DFT results

1. amorphous InGaZnO4 of low density (4.75 g/cm³), Ga atom (bonded to 4 O; 2.30 Å from the defect) at an O vacancy (charge +2; the missing O was bonded to 1 In, 1 Ga and 1 Zn; nearest metals Zn at 1.7 Å, In at 2.3 Å, Ga at 2.3 Å, Ga at 3.3 Å and Zn at 3.5 Å): r2SCAN (remark: not checked against measurements; a learned potential made the glass; without the cell's charged background, about 0.2 eV higher per unit of positive charge; with the core hole its sign may differ) Ga 1s XPS binding energy shift (initial-state approximation) referenced to the mean of all Ga sites in the defect-free film 0.67 eV, initial-state ΔBE(Ga 1s) vs. the same atom without the defect 0.41 eV